Compound	Space group	Theory	Result
SnRbH	P21/m	r2SCAN+rVV10	conduction-band effective mass along b 0.078 m0; me* at 14° from the ab-plane normal 0.29 m0; electron effective mass at 14° from the a axis 3.5 m0
MnLi3SbO6	C2	r2SCAN+U	conduction-band effective mass along b 2.9 m0; effective mass mn* for electrons 13° away from [101] 5.2 m0; effective mass mn* for electrons 13° away from [10−1] 14 m0
PSeBr	P21/c	r2SCAN+rVV10	electron effective mass at 8° from the a axis 0.79 m0; conduction-band effective mass along b 1.0 m0; me* at 8° from the ab-plane normal 2.8 m0
Ag8SeCl6	R-3	r2SCAN	effective mass of electrons in the (001) plane 0.23 m0; electron effective mass along [001] 0.27 m0
Ca3C3Se	P3m1	r2SCAN	effective mass of electrons in the (001) plane 1.4 m0; electron effective mass along [001] 1.4 m0
Bi7O5F11	C2	r2SCAN	conduction-band effective mass along b 0.70 m0; electron effective mass at 18° from the a axis 0.89 m0; me* at 18° from the ab-plane normal 2.7 m0
cysteine (C3H7NO2S)	P21/c	r2SCAN+rVV10	conduction-band effective mass along b 2.4 m0; effective mass of electrons at an angle of 8° to the crystallographic c axis 2.9 m0; CB effective mass me* at 8° from the a* direction 16 m0
RhHgLiF6	P-31c	r2SCAN	effective mass of electrons in the (001) plane 4.2 m0; electron effective mass along [001] 1.1 m0
PaCrBiO5	C2/c	r2SCAN+U	effective mass mn* for electrons 20° away from [101] 1.1 m0; conduction-band effective mass along b 1.7 m0; effective mass mn* for electrons 9° away from [10−1] 1.9 m0
Rb3Ti2Cl9	Cmc21	r2SCAN+U+rVV10	me* along a 2.8 m0; electron effective mass along [001] 6.3 m0
AgNdSrS3	C2/m	r2SCAN	conduction-band effective mass along b 0.33 m0; electron effective mass along [001] 0.36 m0; electron effective mass m* parallel to the reciprocal axis a* 1.1 m0
Sr2TmMoO6	C2/m	r2SCAN+U	CB effective mass me* at 4° from the a* direction 0.75 m0; effective mass of electrons at an angle of 4° to the crystallographic c axis 1.4 m0; conduction-band effective mass along b 1.4 m0
TiSc3Ag3Se8	R-3m	r2SCAN	effective mass of electrons in the (001) plane 1.3 m0; electron effective mass along [001] 2.9 m0
MgCr2O10P2	P-1	r2SCAN+U	electron effective mass along [001] 1.1 m0; electron effective mass at 20° from the a axis 16 m0
RbBrCl2	R-3m	r2SCAN+rVV10	effective mass of electrons in the (001) plane 5.2 m0; electron effective mass along [001] 0.52 m0
TaTlOI4	C2	r2SCAN+rVV10	electron effective mass along [001] 0.27 m0; conduction-band effective mass along b 1.2 m0